Calculated properties

## beta-Ga₂O₃ (space group C2/m, #12), (V_{Ga}–S_{O}) defect complex, on a 4-coordinated Ga (⟨Ga–O⟩ = 1.84 Å) and a 4-coordinated O (⟨O–Ga⟩ = 2.01 Å), M = 1 μB (q = +2) and 0 μB (q = +1), metastable structure at q = +2, +1
HISS + one-dimensional multiphonon theory with HSE06 coupling results
remark: it has rearranged away from the named sites; one charge is never the lowest (negative U); the same atoms are lower as another defect; other routes probably dominate; such values missed their lab check badly, and real capture can be far faster
direct multiphonon electron capture cross-section at 300 K, charge state +2: 2.9e-18 cm²

## beta-Si3N4 (space group P63/m), Mg on Si's site next to Ti on Si's site, net spin 1 μB at charge +1 and 0 μB at charge 0
HSE06 + one-dimensional multiphonon theory results
remark: from an extrapolated curve; such values missed their lab check badly, and real capture can be far faster
direct nonradiative multiphonon hole capture cross section at T = 300 K, initial charge state 0: 6.2e-15 cm²
direct nonradiative multiphonon hole capture cross section at T = 150 K, initial charge state 0: 7.1e-15 cm²
direct nonradiative multiphonon hole capture cross section at T = 450 K, initial charge state 0: 6.8e-15 cm²
hole capture coefficient Cp at 300 K by direct multiphonon capture, initial charge state 0: 7.2e-08 cm³/s
activation energy of the hole capture cross section near 300 K for charge state 0: 0.00 eV